Simulation summary

WC predicts that Al3PAs2 (Imm2, #44) (remark: doubtful) has an electron effective mass of 0.31 electron masses.
GLLB-SC predicts that α-Hg2MoO4 (C2/c, #15) (uniaxial strain ∥ [001]: +2.4%) has an electron effective mass of 0.66 electron masses.
LAK gives ordered Sn0.375Si0.625 (P-43m, #215) (at 2 GPa) an electron effective mass of 0.19 electron masses.
LDA gives GeSiN2O (Cm) an electron effective mass of 0.59 electron masses.
PBEsol gives CsLiSnN2 (P-4m2, #115) (biaxially strained by +0.5% in the (001) plane) an electron effective mass of 0.20 electron masses.
PBE gives In2Ga3AlN6 (Cm, #8) (biaxially strained by +2.4% in the (100) plane) an electron effective mass of 0.11 electron masses.
RPBE predicts that In2GaAl3N6 (P31m, #157) has an electron effective mass of 0.18 electron masses.
revTPSS predicts that KLaZr2O6 (I-42m, #121) (biaxially strained by +1.6% in the (001) plane) has an electron effective mass of 1.43 electron masses.